Simulation summary

PtTiHfSe6 (space group No. 156)
functional: rVV10
formation energy: -0.89 eV/atom

Mg3N2 (space group No. 167)
functional: SevenNet-0 (machine-learned potential)
formation energy: -0.74 eV/atom
experimental value: Mg3N2 (Ia-3): formation enthalpy -0.96 eV/atom

Al2Pt2La (space group No. 123)
functional: DFT-r2SCAN
formation energy: -1.12 eV/atom

ordered Rh5Zn0.5Cd0.5 (space group No. 139)
functional: PET-OMat-S (machine-learned potential)
formation energy: -0.02 eV/atom

MgZn3Sn4As8 (space group P1)
functional: DFT-PBEsol
formation energy: -0.17 eV/atom

Ta2Ge (space group No. 139)
functional: BEEF-vdW
formation energy: -0.13 eV/atom

GaTi4B2S (space group No. 187)
functional: DFT-HSE06
formation energy: -0.87 eV/atom

B4PN3 (space group No. 44)
functional: DFT-HSE06
remark: doubtful: it includes the strain energy of another functional's geometry
formation energy: -0.69 eV/atom

Pb2AcNaSe4 (space group No. 139)
functional: MACE-MPA-0 (machine-learned potential)
formation energy: -1.16 eV/atom

SrBa2H3O3Br3 (space group No. 146)
functional: DFT (LDA)
formation energy: -2.41 eV/atom

BeNaSb (space group No. 129)
functional: PET-OMat-S+D3(BJ) (machine-learned potential)
formation energy: -0.14 eV/atom

Sc4C2SbAs (space group No. 187)
functional: DFT-HSE06
remark: doubtful: it includes the strain energy of another functional's geometry
formation energy: -0.95 eV/atom

SnNiLuLi (space group No. 216)
functional: DFT-PBEsol
formation energy: -0.61 eV/atom

In2Ag2MgSr (space group No. 164)
functional: DFT-r2SCAN
formation energy: -0.32 eV/atom

ZnRh4Mg2Si (space group No. 123)
functional: DFT-HSE06
remark: doubtful: it includes the strain energy of another functional's geometry
formation energy: -0.85 eV/atom

Ga2GeTe (space group I-42d)
functional: PET-OMat-S (machine-learned potential)
formation energy: -0.19 eV/atom

Mg2OS (space group No. 59)
functional: RPA@r2SCAN
formation energy: -2.38 eV/atom

Nb3Mo3Ge2Si (space group P-62m)
functional: DFT-HSE06
formation energy: -0.54 eV/atom

PbGa2BaO6 (space group No. 148)
functional: AM05
remark: doubtful: it includes the strain energy of another functional's geometry
formation energy: -1.73 eV/atom

AlPdPt2 (space group No. 69)
functional: SOGGA
formation energy: -0.69 eV/atom

Cd2SiS4 (space group No. 121)
functional: r2SCAN+SOC
formation energy: -0.82 eV/atom

FeLa2KO6 (space group No. 148)
functional: DFT-PBEsol
formation energy: -2.37 eV/atom

W2NbHfN4 (space group No. 156)
functional: DFT-PBEsol
formation energy: -0.80 eV/atom

ordered In0.75Ga0.25P (space group No. 115)
functional: DFT-r2SCAN
formation energy: -0.39 eV/atom

In2CO (space group No. 166)
functional: MACE-MPA-0 (machine-learned potential)
formation energy: -0.04 eV/atom

WTiHfN3 (space group No. 107)
functional: DFT-r2SCAN
formation energy: -1.24 eV/atom

W5HfTa2 (space group No. 25)
functional: DFT-HSE06
formation energy: 0.18 eV/atom

GaTlCs2Se6 (space group No. 8)
functional: PET-OMat-S (machine-learned potential)
formation energy: -0.51 eV/atom

TiZr2Mg (space group No. 123)
functional: DFT-PBEsol
formation energy: 0.00 eV/atom

NbTaAl6 (space group P4/mmm)
functional: PET-MAD-S 1.6 (machine-learned potential)
formation energy: -0.43 eV/atom

BiInO2 (space group No. 12)
functional: DFT-r2SCAN
formation energy: -1.36 eV/atom

InKCl4 (space group No. 82)
functional: DFT-PBEsol
formation energy: -1.41 eV/atom